TiHf3P4 (space group P-6m2, no. 187), P-6m2-type order, 50% pairs of dissimilar atoms by TM → D(E) averaged from about 0.4 eV below to about 0.4 eV above EF 0.313 states/eV per atom
Pt8Co3 (space group C2/m, no. 12), with the lattice vectors of Co3Ni8 by SOGGA → D(E) averaged from about 0.4 eV below to about 0.4 eV above EF 1.064 states/eV per atom, spin polarization around the Fermi energy -2.71 %, largest on-site spin moment 1.189 μ_B
In3HfTi12 (space group Imm2, no. 44), 3 GPa by r²SCAN → D(E) averaged from about 0.4 eV below to about 0.4 eV above EF 1.052 states/eV per atom
spinel Co3Se4 (space group Fd-3m) by GGA-PBEsol → D(E) averaged from about 0.4 eV below to about 0.4 eV above EF 0.677 states/eV per atom, G_VRH 40.86 GPa, isotropic Young's modulus in the Voigt–Reuss–Hill (VRH) scheme 110.9 GPa, elastic stiffness c11 180.8 GPa, elastic stiffness c12 103.1 GPa, elastic stiffness c44 42.24 GPa
CoCrCaC2 (space group I-4m2, no. 119), parallel (FM) spin order by LDA → D(E) averaged from about 0.4 eV below to about 0.4 eV above EF 0.694 states/eV per atom
Nb6PbS16 (space group Amm2, no. 38), 2 GPa by HSE → D(E) averaged from about 0.4 eV below to about 0.4 eV above EF 0.150 states/eV per atom
Sn2Cu4Sr (space group I4/mcm, no. 140) by PBEsol+SOC → D(E) averaged from about 0.4 eV below to about 0.4 eV above EF 0.287 states/eV per atom
YScNb2Si2 (space group Ima2) by r²SCAN → D(E) averaged from about 0.4 eV below to about 0.4 eV above EF 0.718 states/eV per atom
La4CuO7 (space group C2/m), +1.6% uniaxial strain along [100] by r²SCAN → D(E) averaged from about 0.4 eV below to about 0.4 eV above EF 0.063 states/eV per atom, strain energy 1.441 meV atom⁻¹, uniaxial stress (+ tensile, − compressive) 2.010 GPa
SnCdPb2S4 (space group Imm2, no. 44) by r²SCAN → D(E) averaged from about 0.4 eV below to about 0.4 eV above EF 0.041 states/eV per atom, energy relative to the P4mm ordering 7.387 meV atom⁻¹
Pt2Sn2TaSe10 (space group C2/m, no. 12) by LDA → D(E) averaged from about 0.4 eV below to about 0.4 eV above EF 0.299 states/eV per atom
IrMn (space group P4/mmm), +0.5% biaxial strain in the (001) plane by LDA → D(E) averaged from about 0.4 eV below to about 0.4 eV above EF 0.992 states/eV per atom, largest on-site spin moment 1.595 μ_B, magnetocrystalline anisotropy energy E_MCA (positive favors an easy axis) 0.304 meV atom⁻¹, E_MCA/V (easy axis positive) 3.948 MJ/m³, orbital magnetic moment of the most magnetic element 0.041 μ_B, strain energy 1.044 meV atom⁻¹
Pt2Nb2S6TeSe (space group Cm, no. 8) by vdW-DF → D(E) averaged from about 0.4 eV below to about 0.4 eV above EF 0.384 states/eV per atom
V2Ta2NiCo6 (space group P3m1, no. 156) by vdW-DF-C09 → D(E) averaged from about 0.4 eV below to about 0.4 eV above EF 0.918 states/eV per atom
In3HgZn2Ba6 (space group Immm, no. 71) by r2SCAN+SOC → D(E) averaged from about 0.4 eV below to about 0.4 eV above EF 0.743 states/eV per atom
InZr3N2 (space group P63/mmc, no. 194), 16 GPa by GGA-PBEsol → D(E) averaged from about 0.4 eV below to about 0.4 eV above EF 0.462 states/eV per atom
IrZnBr6 (space group P3, no. 143) by r²SCAN → D(E) averaged from about 0.4 eV below to about 0.4 eV above EF 0.629 states/eV per atom
GaCr (space group Pm-3m, no. 221), uniaxially strained by -0.8% along [111] by r²SCAN → D(E) averaged from about 0.4 eV below to about 0.4 eV above EF 0.359 states/eV per atom, largest on-site spin moment 3.649 μ_B, strain energy 0.614 meV atom⁻¹, uniaxial stress (+ tensile, − compressive) -1.627 GPa
WAgP2S6 (space group P2/c, no. 13) by r2SCAN+rVV10 → D(E) averaged from about 0.4 eV below to about 0.4 eV above EF 0.145 states/eV per atom
WPtNi4Si6 (space group P4mm) by GGA-PBEsol → D(E) averaged from about 0.4 eV below to about 0.4 eV above EF 0.329 states/eV per atom
Ni9Co2Fe (space group P4/mmm, no. 123) by LDA → D(E) averaged from about 0.4 eV below to about 0.4 eV above EF 1.254 states/eV per atom, spin polarization around the Fermi energy -64.05 %, G_VRH 116.0 GPa, isotropic Young's modulus in the Voigt–Reuss–Hill (VRH) scheme 302.0 GPa, elastic stiffness c11 348.9 GPa, elastic stiffness c12 206.7 GPa
NiVSb (space group Pnma, no. 62), with the lattice vectors of VNiAs by GGA-PBEsol → D(E) averaged from about 0.4 eV below to about 0.4 eV above EF 0.852 states/eV per atom
mu-Nb6Co7 (space group R-3m) by optB88-vdW → D(E) averaged from about 0.4 eV below to about 0.4 eV above EF 1.404 states/eV per atom, spin polarization around the Fermi energy -2.94 %, largest on-site spin moment 0.791 μ_B
C4H10N2Se4 (space group P21/c, no. 14) by LDA → D(E) averaged from about 0.4 eV below to about 0.4 eV above EF 0.121 states/eV per atom
In3AgAu2Y2Ca (space group Cm, no. 8) by GGA-PBEsol → D(E) averaged from about 0.4 eV below to about 0.4 eV above EF 0.460 states/eV per atom, energy relative to the Amm2 ordering -3.092 meV atom⁻¹
Pb8AgCuAu2Ni4 (space group C2/m, no. 12), 3 GPa by r2SCAN+SOC → D(E) averaged from about 0.4 eV below to about 0.4 eV above EF 0.519 states/eV per atom
Ni2RuCo (space group Pm, no. 6) by BEEF-vdW → D(E) averaged from about 0.4 eV below to about 0.4 eV above EF 1.423 states/eV per atom, spin polarization around the Fermi energy -23.06 %, largest on-site spin moment 1.408 μ_B
Fe7MnTa4Hf4 (space group P-43m, no. 215) by GGA-PBEsol → D(E) averaged from about 0.4 eV below to about 0.4 eV above EF 0.692 states/eV per atom, spin polarization around the Fermi energy 44.77 %, G_VRH 76.30 GPa, isotropic Young's modulus in the Voigt–Reuss–Hill (VRH) scheme 204.6 GPa, elastic stiffness c11 347.9 GPa, elastic stiffness c12 147.5 GPa
CoAl6 (space group R-3m), no spin by MS-PBEl → D(E) averaged from about 0.4 eV below to about 0.4 eV above EF 0.488 states/eV per atom
Al4Ti5 (space group P63/mcm, no. 193) by HSE → D(E) averaged from about 0.4 eV below to about 0.4 eV above EF 0.472 states/eV per atom
NbFeF6 (space group Fm-3m, no. 225), ferromagnetic order by MS0 → D(E) averaged from about 0.4 eV below to about 0.4 eV above EF 0.588 states/eV per atom, spin polarization around the Fermi energy -100 %, largest on-site spin moment 3.728 μ_B
YPtNi3Pd (space group Imma) by GGA-PBEsol → D(E) averaged from about 0.4 eV below to about 0.4 eV above EF 1.031 states/eV per atom